Within DFT-r2SCAN, sigma-5 (210)[001] symmetric tilt grain boundary in fcc Cu with C impurity (substituting for Cu 1.1 Å from the boundary plane, one solute atom per 0.86 nm²) (remark: this method missed its lab check) is found to have a segregation energy from an interstitial site in bulk Cu (negative if bound) of -0.48 eV.